## SiCO4 (Cmmm)
PBEsol+D3(BJ)-ATM results
hole mass (harmonic mean over directions): 1.529 m_e

## PbAl2HfO6 (Imm2)
mBJ results
hole mass (harmonic mean over directions): 1.465 m_e